Computed values

formula; case; method; remark; net N growth per cycle (200 °C) [atoms/nm²]; net Ti growth per cycle (200 °C) [atoms/nm²]
thermal ALD of TiN on N/Ti-terminated TiN(100) from Ti(CH3)2Cp2, then N2H4; doses: 10 Pa for 2 s then 100 Pa for 10 s, with 5 s purges; a mean-field microkinetic model on r2SCAN+rVV10//rev-vdW-DF2 (worse than guessing on published processes); "this model missed its lab check; the model lacks some of a nitride's states, so a lack of growth may be false; the model has no sink for the precursor's carbon, so any that stays limits growth; no growth of TiN, with solid C favoured; that may be false, as this functional puts deposition too far uphill"; 0.00; 0.00